DFT results

| crystal | symmetry | case | functional | remark | result |
|---|---|---|---|---|---|
| non-crystalline In–Ga–Zn oxide with [In]:[Ga]:[Zn] = 1:1:4 | - | O atom (bonded to 1 In and 2 Ga; to 1 In, 1 Ga and 1 Zn without the defect; 3.71 Å from the defect) at interstitial H (charge -1; as a hydroxyl; nearest metals Ga at 2.4 Å, Ga at 2.6 Å, Ga at 2.6 Å, Zn at 2.7 Å and Zn at 2.8 Å) | LAK on r²SCAN geometries | such values missed their lab check; a learned potential made the glass; it may ionize in a larger cell; metals trap two of the electrons, and in HSE06 such forms are almost never as stable as charge +1; includes a lasting rearrangement of the glass | quadrupole coupling C_Q of ¹⁷O -3.55 MHz |
| surface reaction CH₃CH₂OH_ads → CH₃CH₂O_ads + H_ads on Mo(110) with 5.3 × 10¹⁴ cm⁻² of preadsorbed I | - | 1.12 nm² of surface per periodic cell | r²SCAN+rVV10//rev-vdW-DF2 | not checked against measurements; the layer rearranges into a higher form than its reference, and a lower one may exist | reaction energy (each species adsorbed separately) -1.09 eV |
| bare monoclinic HfO2(001) | - | surface Hf atom (bonded to 6 O, and to F of the adsorbate; 1.2 Å below the adsorbate-free surface's top heavy atom) beside intact adsorbed hexafluorobutadiene, coverage 0.95 per nm² | r²SCAN+rVV10 | the surface is metastable, as it has a lower form; at best metastable, as a reacted form is lower; a bond of the surface opens | shortest bond length Hf-O 1.99 Å; longest bond length Hf-O 2.28 Å; bond length Hf-F (to the adsorbate) 2.35 Å |
| GaF₃(01-12) surface with one added formula unit of GaF₃ | - | reaction Ga* + F* + HNMe2(g) → Ga(NMe2)* + HF(g) at the added Ga atom (originally bonded to 6 F), simulation cell with a 2.01 nm² cross-section parallel to the surface | r²SCAN+rVV10 | not checked against measurements; a state may be metastable | reaction energy of the ligand's uptake -0.37 eV |
| Si–C bond cleavage by HF in the low-k organosilicate cluster model Si(CH₃)(OH)₂-CH₃ in aqueous solution | - | 3 further explicit waters, etchant at 1 mol/L, a second alternative to the lowest path found, direct path with no adduct | ωB97M-V/C-PCM//B3LYP-D4 | this method missed its lab check | Gibbs energy barrier at 25 °C (largest rise from the reactants or any minimum reached first) 179.6 kJ/mol |
| β-Si₃N₄(0001) functionalized with NH₂ at 6.0/nm² and NH at 6.0/nm² | - | band of the Si-N stretch of NH2 bonded to Si (mixed with the motion of the slab's own bonds; 4 modes per cell) at the reacting site before the step N-H* + HfCl4 → N-HfCl3* + HCl, cell covering 1.5 square nanometres | r²SCAN+rVV10 | such values missed their lab check in r2SCAN+rVV10 | harmonic wavenumber (intensity-weighted mean) 836 cm-1; harmonic wavenumber with D in place of H 793 cm-1 |
| hexagonal WC | P-6m2 | Osᵢ | RPBE on r²SCAN geometries | not checked against measurements | solution energy (against bulk Os) 11.57 eV |
| Cl on the Cu site at the (112)[1-10] symmetric tilt grain boundary of θ-CuAl₂ | - | GB solute coverage = 1.21 atoms nm⁻² | r2SCAN meta-GGA | not checked against measurements; may include another fault beside the boundary; a lower structure may exist | segregation energy from the same sort of site in bulk CuAl2 (negative if bound) (most stable site) -1.48 eV |
| Si_C near the interface of 4H-SiC(11-20) capped with nitrided SiO₂ | - | at a depth of 6.8 Å in the 4H-SiC from interface 2, site bound to 4 Si | HSE06 hybrid DFT | one site in one model | net spin moment (charge state 0) 0.00 μB; length of the Si atom's shortest bond, to Si (charge state 0) 2.149 Å; intrinsic atomic orbital (IAO) charge of the Si atom (charge state 0) -0.26 e |
| non-crystalline In–Ga–Zn oxide with [In]:[Ga]:[Zn] = 1:4:1 | - | O atom (neighbours Ga at 1.83 Å (which has 5 O), Zn at 1.83 Å (4 O), Ga at 1.92 Å (3 O); 2.42 Å from the defect) at an O vacancy holding one H (charge -1; as H on metal; the missing O was bonded to 2 Ga and 1 Zn; nearest metals Ga at 1.5 Å, Ga at 1.5 Å, Zn at 2.1 Å, Zn at 3.5 Å and Zn at 3.6 Å) | LAK ΔSCF on r²SCAN geometries | not checked against measurements; a learned potential made the glass; metals trap two of the electrons, and in HSE06 such forms are almost never as stable as charge +1; without the cell's charged background, about 0.2 eV higher per unit of positive charge | core-level O 1s binding-energy shift (relative to its element's mean in the defect-free film) -0.55 eV |
| Zr-O bond breaking by HF(aq) in ZrO₂ modeled as a Zr(OH)₃-OZr(OH)₃ cluster | - | with 4 extra explicit water molecules and 1 M etchant, route where the new group first attaches to the metal | ωB97M-V/SMD//B3LYP-D4 | this method missed its lab check; includes the metal's uptake of water; the metal may hold too few waters; forms with a further bridge, which can be much lower, were left out | Gibbs energy of the third intermediate relative to the separated reactants (with the bond whole and a new group other than water on the metal, 25 °C) -89.2 kJ/mol; Gibbs energy of the fourth transition state relative to the separated reactants (Zr-O breaks, 25 °C) -87.1 kJ/mol; Gibbs energy of the product complex relative to the separated reactants (25 °C) -115.7 kJ/mol |
| a-In-Ga-O (cation ratio In:Ga = 2:1) | - | metal atom (of those within 4 Å) whose 1s level changes most at interstitial H (charge +1) | LAK on r²SCAN geometries | such values missed their lab check; a learned potential made the glass; some sites include a lasting rearrangement of the glass | size of the quadrupole coupling C_Q of ⁷¹Ga (mean over the 3 sites where it's bonded to 6 O) 24.6 MHz |
| Mg_Al defect near the interface between amorphous Al₂O₃ and the amorphous InGaZnO₄ beneath it | - | z = 0.5 Å into a-Al₂O₃ (z = 0 at interface 2), bonding neighbors: 4 O | HISS | one site in one model; a metastable level in HSE06; not converged with the cell's size; the same calculation in HSE06 missed its lab check | transition level above valence band of amorphous InGaZnO4 (0/-1) 1.52 eV |
| pristine (101) facet of anatase TiO₂ | - | N atom (bonded to 3 H, and to Ti of the surface) of intact adsorbed NH3, coverage = 0.86/nm2 | PBEsol ΔSCF on r²SCAN+rVV10 geometries | - | core-level N 1s binding energy (from the vacuum level of the adsorbate-free surface, calibrated to one measured line) 405.77 eV |
| α-Ga₂O₃:Cl (R-3c) with 1.04% of O replaced by Cl (6.5 × 10^20 cm^-3) | - | non-SOC calculation, ordered array of neutral impurities, host at its undoped r2SCAN lattice constants | r2SCAN meta-GGA | not checked against measurements | number of free electrons per dopant 1 |
| a single Nb adatom at an A step (with a square microfacet) of Cu(111) | - | - | r²SCAN+rVV10 | this method missed its lab check on metal adatoms; one such structure, met by chance | adsorption energy from the free atom, once it has entered or rearranged the surface -4.969 eV |